According to transition-state theory on rev-vdW-DF2//r2SCAN+rVV10, the reaction O-[C3H9Si]* + Hf(MeCp)2Me2 → O-Hf(MeCp)2Me* + [C3H9Si]Me (Hf(MeCp)2Me2 = dimethylbis(methylcyclopentadienyl)hafnium) at a full inhibitor layer of (dimethylamino)trimethylsilane (bound by SiMe3(NMe2) + H* → SiC3H9* + C2H7N; 2.5 per nm²), less one molecule per cell, on amorphous HfO2 surface with an OH density of 6.7 nm⁻² (1.19 nm² cell, gas at 10 Pa) (remark: not checked against measurements; a higher saddle may lie on the way; an unconfirmed saddle; one patch of a glass that a learned potential made; with estimated vibrations) has a log10 of the first-order rate constant for reaction of the adsorbed species, in s⁻¹, at 250 °C of -20.9.
At the PW6B95-D3(BJ)//ωB97X-D3(BJ) level, the gas-phase ligand exchange MoF6 + SiH2Cl2 → MoClF5 + SiH2ClF (remark: not checked against measurements) shows a ΔH‡(298 K) relative to separated reactants on the singlet surface of 92.8 kJ mol⁻¹.
According to HSE06-D3(BJ)//r2SCAN+rVV10, the etch step (*Ge)3GeF + HF(g) → (*Ge)2GeF2 + *GeH (HF breaking the Ge-Ge back bond) on Ge(111) surface with each topmost Ge atom bonded to one H atom (1.25 nm² cell) (remark: not checked against measurements) has a binding energy of the reactant to the surface (negative if bound) of -0.41 eV and a reaction energy ΔEr (product relative to isolated reactants) of 0.46 eV.
At the PBEsol ΔSCF on r2SCAN+rVV10 geometries level, an O atom (in C7H5CoO2; bonded to C; accepting an H bond from O) of reacted CoCp(CO)2 (inserted into a surface Si-O bond) on dehydrated a-SiO2 surface carrying free OH groups (1.4 per nm²) alongside strained, exposed Si atoms (coverage 0.69 per nm²) (remark: not checked against measurements; one small patch, and a learned potential made the glass; the surface is metastable, as it has a lower form; other products may be lower) shows a core-level O 1s binding-energy shift (relative to O bonded to C in gaseous CoCp(CO)2) of 0.39 eV.
At the harmonic transition-state theory on r2SCAN+rVV10//rev-vdW-DF2 level, the reaction Ru(cymene)(tmm)* → Ru(CH2C(CH)CH2)(cymene)* + H* on Ru(0001) precovered with 5.0 H per nm² (1.59 nm² cell, cymene: p-cymene, tmm: trimethylenemethane) (remark: the same calculation in rev-vdW-DF2 missed its lab check on clean surfaces' barriers; the search may have missed a lower arrangement of the layer; may be too fast, as any rise to the separated fragments isn't counted) shows a log10(kf/s⁻¹) at 200 °C of 6.6, a log10(kf/s⁻¹) at 300 °C of 7.8 and a log10(kf/s⁻¹) at 400 °C of 8.7.
At the scalar-relativistic MP2 level, a free pair of neutral zinc and hafnium atoms (lowest electronic state found, relative to the separate atoms) (remark: not checked against measurements; lacks spin-orbit coupling, which matters here) shows a two-body interaction energy at 1.6 Å separation of 12.16 eV, a two-body interaction energy at 2.4 Å separation of 0.263 eV and a two-body interaction energy at 2.6 Å separation of -0.130 eV.
According to LAK on r2SCAN geometries, an In atom (neighbours O at 2.01, 2.06, 2.06 and 2.15 Å; nearest metal Zn at 3.00 Å; 5.1 Å from the defect) at an O vacancy (charge +1; the missing O was bonded to 2 Ga and 2 Zn; nearest metals Ga at 1.7 Å, Ga at 1.9 Å, Zn at 2.5 Å, Zn at 3.3 Å and Zn at 3.7 Å) in low-density amorphous InGaZnO4 (5.24 g/cm³) (remark: not checked against measurements; a learned potential made the glass; the isotropic part lacks core polarization; this form is never the stable one in HSE06) has an isotropic hyperfine parameter a for In-115 of 146 MHz, a principal value of A(¹¹⁵In) with the smallest magnitude of 140 MHz, a principal value of A(¹¹⁵In) with the second-largest magnitude of 141 MHz and an A_max(¹¹⁵In) (hyperfine principal value of largest magnitude) of 158 MHz.
According to ωB97M-V//r2SCAN+rVV10 with a CCSD(T) cluster correction, the reaction H(g) + H* → H2(g) (abstraction by a radical) at a surface C atom at a step's edge on H-passivated 4H-SiC(0001) surface with bilayer steps (2.62 nm² cell) (remark: not checked against measurements) has a binding energy before reaction (negative if bound) of 0.01 eV, a reaction energy from separated reactants to separated products of -0.07 eV, an E(adsorbed products) − E(separated reactants), before desorption of -0.14 eV and a desorption energy of the gas-phase product of 0.07 eV.
According to RPBE//rev-vdW-DF2, cleavage of hydrogen from surface-bound CH3CHCH3, with CH3CCH3 and H both staying adsorbed, on C54-TiSi2(111) terminated by silicon (remark: not checked against measurements) has a ΔE_rxn (species adsorbed separately) of 0.80 eV.
At the r2SCAN+rVV10 level, Au adatom on free-standing 1H-MoS2 monolayer with a θ = 21.8° 5-7 tilt GB featuring S-S bonds (remark: not checked against measurements; a trap on the path costs more to leave) shows an out-of-plane migration barrier through the layer from the landing site of 0.59 eV.
At the PBEsol on HSE06 geometries level, tantalum in an interstitial position in β-silicon nitride (charge +2, spin 3/2, about S6 symmetry, nucleus: Si with 4 N at 1.72 to 1.74 Å, 4.55 Å from the atom with the most spin, mean of 6 alike) shows an atomic spin population (Voronoi partitioning) of 0.003 electrons.
At the DFT-HSE06 level, monoclinic (P21/c) Hf0.25Zr0.75O2 with uncompensated vacancies on 1.56% of the O sites (stress-free, one quasi-random Zr24Hf8O63 cell) (remark: not checked against measurements) shows a calculated electronic band gap (counting any defect levels) of 2.28 eV.
According to G₀W₀@r2SCAN + r2SCAN+rVV10 relaxation energies, boron at the arsenic position in ordered In0.75Al0.25As (P-43m) (an ordered alloy) (remark: spin-orbit coupling matters here, and is left out; not converged with the cell's size; not checked against measurements) has a trap level Et − Ev (-/2-) of 0.48 eV.
At the ωB97X-D3(BJ) level, gaseous Mo(CH3N(CH3)NH)F5 shows a dipole moment μ of 7.95 D.
At the r2SCAN-D4//ωB97X-D3(BJ) level, the reaction HfH3(SH)(g) → HfH2(SH)(g) + H(g) (remark: not checked against measurements) shows an energy required to break the bond at T = 0 K of 3.24 eV.
At the rev-vdW-DF2 level, the reaction HF* → F* + H* on Ir(111) precovered with 7.8 F per nm² (1.03 nm² cell) (remark: this method missed its lab check on clean surfaces' barriers; only an estimate, as no saddle converged; a reactant or product has no intact minimum) shows a reverse Ea relative to isolated adsorbed products of 0.57 eV, a transition-state energy relative to the gas-phase reactant of 0.48 eV and a transition-state destabilisation relative to the clean surface, both energies referenced to the gas (positive = less stable) of 0.15 eV.
According to B3LYP-D4/C-PCM with no outer waters, [Ta(SO4)2(OH)(H2O)3](aq) (dodecahedral, singlet, ligand bound by 4 sulfuryl O; ligand, in any protonation state: sulfate) has a shortest bond length from Ta to the ligand's sulfuryl O of 2.071 Å, a longest bond length from Ta to the ligand's sulfuryl O of 2.148 Å, a bond length R(Ta–OH) of 1.901 angstrom, a length of the shortest Ta–OH₂ bond of 2.184 angstrom and a greatest tantalum–oxygen bond length to an aqua ligand of 2.212 angstrom.
According to r2SCAN+rVV10//rev-vdW-DF2, Ti(N(CH3)2)Cl2 adsorbed on Al-terminated Al3Ti(110) (remark: the same calculation in rev-vdW-DF2 missed its lab check) has a ΔEf (vs. Ti(s), CH4(g), NH3(g), HCl(g), H2(g)) of -3.07 eV.
According to ωB97X-D3(BJ), the entrance-channel complex of the gas-phase RhCl(PF3) + SiH2Cl2 → RhH(SiHCl2)Cl(PF3) oxidative addition (triplet) has a ΔS with respect to the free reactants at 298 K and 1 bar of -157.5 J/(mol K), a rhodium–chlorine interatomic distance for the additional bond joining the reactants of 2.74 angstrom, a Rh-Cl Mayer bond order (extra bond between the reactants) of 0.24, a net charge of the first reactant fragment from Hirshfeld population analysis of -0.18 e and an integrated spin density on the atoms of reactant 1 of 1.87.
At the DFT-r2SCAN level, an In atom (bonded to 5 O; 3.72 Å from the defect) at an O vacancy holding one H (charge +1; as H on metal; the missing O was bonded to 1 In and 3 Zn; nearest metals Zn at 1.8 Å, In at 2.1 Å, Zn at 2.4 Å, Zn at 2.4 Å and In at 3.6 Å) in amorphous multicomponent oxide with In, Ga and Zn cations in a mole ratio of 5:1:6 (remark: such values missed their lab check, which had only other elements; a learned potential made the glass) shows a QCC C_Q for In-115 of 107 MHz and an electric field gradient asymmetry parameter of 0.42.
At the optB88-vdW//rev-vdW-DF2 level, surface decomposition of CCN* to C2* + N* on the Si termination of CoSi2(111) (remark: the same calculation in rev-vdW-DF2 missed its lab check; the surface itself rearranges) shows an activation energy (Ea) relative to the adsorbed reactant state of 1.20 eV.
According to DD-RSH-CAM, niobium at the molybdenum position in molybdenite (molybdenum disulphide) (P63/mmc) (remark: may be too deep; less sure for a partly filled d or f shell; this method missed its lab check) has a trap level Et − Ev (0/-) of 0.16 eV and a trap depth Ec − Et (0/-) of 1.30 eV.
At the rev-vdW-DF2 level, adsorbed C atom on Mo(321) shows a shortest adsorbate-to-substrate C–Mo bond distance of 2.08 angstrom.
At the r2SCAN+rVV10//rev-vdW-DF2 level, surface decomposition of CHCC* to CCC* + H* on the Al termination of Al3Ta(110) (remark: the same calculation in rev-vdW-DF2 missed its lab check) shows an activation energy (Ea) relative to the adsorbed reactant state of 1.82 eV.
According to r2SCAN+rVV10 on rescaled rev-vdW-DF2 geometries, nitrogen in-diffusion at the Al-terminated (001) surface of θ-CuAl2 (1.4 N atoms/nm², from its most stable site on the surface to that up to 2.15 Å deep) (remark: not checked against measurements) has a zero-point-exclusive overall barrier height of 1.72 eV.
According to a collision-limit estimate on ωB97M(2)//PBE0-D3(BJ), the gas-phase reaction SrCl2 → SrCl + Cl (remark: not checked against measurements) has an upper limit of log10 k∞ (k∞ in s⁻¹) at 200 °C of -35.3, an upper limit of log10 k∞ (k∞ in s⁻¹) at 300 °C of -26.4 and an upper limit of log10 k∞ (k∞ in s⁻¹) at 400 °C of -20.1.
At the r2SCAN + T-matrix and Boltzmann transport level, arsenic at the oxygen position in zinc(II) oxide (charge -1, no free-carrier scattering, averaged over directions) (remark: this method missed its lab check on dopants that give free carriers; the defect's scattering is probably a little low) shows a lattice thermal conductivity (LTC) with 1 × 10^17 defects/cm^3 at T = 300 K of 48.0 W/m-K, a lattice thermal conductivity at 300 K for a defect concentration of 1 × 10¹⁸ cm⁻³ of 47.4 W/m-K, a κ_lat(300 K) at a defect concentration of 1×10¹⁹ cm⁻³ of 42.8 W/m-K, a phonon thermal conductivity at 300 K and a defect density of 1 × 10²⁰ cm⁻³ of 28.0 W/m-K and a lattice thermal conductivity (LTC) with 1 × 10^21 defects/cm^3 at T = 300 K of 11.7 W/m-K.
At the r2SCAN+rVV10 level, one Cs atom on free-standing monolayer graphene with a single-hexagon pore of six missing atoms (remark: this method missed its lab check) shows an Eb at the lowest-energy site, relative to the free atom (positive = bound) of 3.09 eV, a ΔETS for atom permeation, referenced to the gas-phase atom of -2.65 eV, a most favorable site energy measured from bulk cesium of -2.32 eV, an energy relative to bulk Cs at the transition state for passing through of -1.87 eV, an energy relative to an adatom on the pristine sheet at its deepest site of -1.35 eV and a transition-state energy for passing through the sheet, relative to an adatom on the pristine sheet of -0.90 eV.
According to DFT-r2SCAN, an O atom (bonded to 2 In and 2 Zn; 3.59 Å from the defect) at an O vacancy (charge +2; the missing O was bonded to 1 Ga and 2 Zn; nearest metals Zn at 2.0 Å, Ga at 2.1 Å, Zn at 2.3 Å, In at 3.5 Å and Ga at 3.6 Å) in amorphous multicomponent oxide with In, Ga and Zn cations in a mole ratio of 4:2:3 (remark: not checked against measurements; a learned potential made the glass; without the cell's charged background, about 0.2 eV higher per unit of positive charge; with the core hole its sign may differ) has an O 1s binding energy shift in the initial-state approximation, relative to the O mean in the pristine film of 0.69 eV and a change in the atom's initial-state O 1s binding energy on introducing the defect of 0.52 eV.
According to rev-vdW-DF2, MoNF5 adsorbed on Mo/N-terminated β-Mo2N(001) has a nearest-neighbor distance from adsorbate Mo to surface Mo of 2.68 angstrom, a shortest adsorbate-to-substrate F–Mo bond distance of 2.11 angstrom, a shortest adsorbate-to-substrate N–Mo bond distance of 2.06 angstrom, a d_max(Mo-F) within the adsorbate of 2.08 angstrom and a r(Mo–N) within the adsorbate of 2.07 angstrom.
According to rev-vdW-DF2, Ni(CO)4 on Al/Ni-terminated NiAl(110) in the presence of preadsorbed CH3 (3.2 × 10¹⁴ cm⁻²) (0.94 nm² cell) (remark: this method missed its lab check on clean surfaces; it may split as it lands) has an Ead (negative = bound) of -1.85 eV.
At the DFT (LDA) level, orthorhombic antipolar Hf0.5Zr0.5O2 (space group No. 61, Pbca) containing boron on 12.5% of its cation sites and charge-balancing oxygen vacancies on 3.12% of its O sites (stress-free, one quasi-random Hf14Zr14B4O62 cell) (remark: not checked against measurements) shows an energy relative to the polar orthorhombic Pca2_1 phase of -3.1 meV per formula unit.